Computed values

formula	system	functional	remark	result
shorted KNbO$_3$ FeCAP (P4mm phase, (001) orientation) with NbO$_2$-terminated SrNbO$_3$(001) on both sides	17 cation planes thick, ending in KO, cubic perovskite SrNbO3 strained to fit the film, abrupt single-domain model, polarity named as it started, planes counted from the interface that the polarization points away from	r2SCAN+rVV10	not checked against measurements; the film lost most of its polarization as it relaxed	density of states at the Fermi level in cation plane 13 0.0087 per eV per cation; density of states at the Fermi level in cation plane 14 0.54 per eV per cation; density of states at the Fermi level in cation plane 15 0.0066 per eV per cation; density of states at the Fermi level in cation plane 16 0.51 per eV per cation; density of states at the Fermi level in cation plane 17 0.0037 per eV per cation
tetragonal (P4mm) BaTiO$_3$(001) sandwiched between short-circuited Au(001) electrodes	16 cation planes thick, ending in TiO2 below and BaO above, fcc Au strained to fit the film, abrupt single-domain model, polarized toward the top interface, reached by spontaneous reversal from the opposite polarity, planes counted from the interface that the polarization points away from	r2SCAN+rVV10	not checked against measurements	density of states at the Fermi level in cation plane 13 0.00065 per eV per cation; density of states at the Fermi level in cation plane 14 0.00021 per eV per cation; density of states at the Fermi level in cation plane 15 0.0086 per eV per cation; density of states at the Fermi level in cation plane 16 0.020 per eV per cation
a shorted capacitor of tetragonal (P4mm) BaTiO3 (001) between Pt(001) electrodes	16 cation planes thick, ending in TiO2 below and BaO above, fcc Pt strained to fit the film, abrupt single-domain model, polarized toward the top interface, reached by spontaneous reversal from the opposite polarity, planes counted from the interface that the polarization points away from	r2SCAN+rVV10	not checked against measurements	density of states at the Fermi level in cation plane 13 0.00063 per eV per cation; density of states at the Fermi level in cation plane 14 0.00013 per eV per cation; density of states at the Fermi level in cation plane 15 0.010 per eV per cation; density of states at the Fermi level in cation plane 16 0.016 per eV per cation
tetragonal (P4mm) PbTiO$_3$(001) sandwiched between short-circuited Pt(001) electrodes	17 cation planes thick, ending in PbO, fcc Pt strained to fit the film, abrupt single-domain model, with Sr in place of all the outermost cations at its top interface, polarized away from the top interface, planes counted from the interface that the polarization points away from	r2SCAN+rVV10	not checked against measurements	density of states at the Fermi level in cation plane 13 6.4e-05 per eV per cation; density of states at the Fermi level in cation plane 14 0.0013 per eV per cation; density of states at the Fermi level in cation plane 15 0.0033 per eV per cation; density of states at the Fermi level in cation plane 16 0.021 per eV per cation; density of states at the Fermi level in cation plane 17 0.11 per eV per cation